LaBiTc2O10 (P1), gap: HSE06, wavelength: 589, thickness: 500 by an independent-particle absorption spectrum with spin-orbit coupling (r2SCAN, with HSE06's shift) -> calculated height of the onset of absorption above the band gap with spin-orbit coupling 0.01 eV, refractive index at 589 nm with spin-orbit coupling 2.32, birefringence at 589 nm with spin-orbit coupling 0.055